Computed values

CdI2, sheet / GGA-PBEsol / average in-plane Young's modulus of the sheet 24.63 N/m
bismuth sulfide, 2D form / GGA-PBE / average in-plane Young's modulus of the sheet 66.87 N/m
TiTe2, sheet / CHGNet 0.3.0 (machine-learned potential) / average in-plane Young's modulus of the sheet 15.08 N/m
WS2, sheet / BLYP / average in-plane Young's modulus of the sheet 120.5 N/m
Sb2S3, sheet / GGA-PBE / average in-plane Young's modulus of the sheet 71.57 N/m
ZrS2, sheet / GGA-PBEsol / average in-plane Young's modulus of the sheet 76.01 N/m
molybdenum disulfide, 2D form / LDA / average in-plane Young's modulus of the sheet 138.4 N/m
tungsten diselenide, 2D form / r²SCAN / average in-plane Young's modulus of the sheet 124.3 N/m
SSeTi, 2D form / PET-OMat-S (machine-learned potential) / average in-plane Young's modulus of the sheet 69.40 N/m
boron phosphide, 2D form / PET-MAD-S 1.6+D3(BJ) (machine-learned potential) / average in-plane Young's modulus of the sheet 142.8 N/m
WMoS3Se, sheet / PET-OMat-S (machine-learned potential) / average in-plane Young's modulus of the sheet 113.7 N/m
carbon, 2D form / PET-MAD-S 1.6 (machine-learned potential) / average in-plane Young's modulus of the sheet 295.2 N/m
TiSeTe, sheet / r²SCAN / average in-plane Young's modulus of the sheet 65.41 N/m
CdBr2, sheet / GGA-PBEsol / average in-plane Young's modulus of the sheet 25.29 N/m
molybdenum ditelluride, 2D form / PET-OMAD-S (machine-learned potential) / average in-plane Young's modulus of the sheet 88.80 N/m
silver bromide, 2D form / GFN1-xTB (tight binding) / average in-plane Young's modulus of the sheet 13.81 N/m
Cs2Se, sheet / PET-OMat-S (machine-learned potential) / average in-plane Young's modulus of the sheet 10.09 N/m
CoBr2, sheet / GGA-PBEsol / average in-plane Young's modulus of the sheet 19.50 N/m / maximum local spin moment 2.362 Bohr magnetons
PtSSe, 2D form / r²SCAN / average in-plane Young's modulus of the sheet 80.74 N/m
BiSSbTe$_2$, 2D form / SevenNet-0 (machine-learned potential) / average in-plane Young's modulus of the sheet 25.39 N/m
boron nitride, 2D form / PBE+D4 / average in-plane Young's modulus of the sheet 278.4 N/m
gallium(II) sulfide, 2D form / PBE+D3 / average in-plane Young's modulus of the sheet 78.00 N/m
aluminum monotelluride, 2D form / r²SCAN / average in-plane Young's modulus of the sheet 24.86 N/m
SSnTe, 2D form / PET-OMat-S (machine-learned potential) / average in-plane Young's modulus of the sheet 17.07 N/m